DFT results

compound	space group	method	remark	energy of mixing from Rb2KPdF6 and Rb2KPdCl6 in the I4/m structure [meV/atom]
Rb2KPdCl4F2	C2/m	r²SCAN	doubtful: the cell and its end members may not have kept one structure	-10.94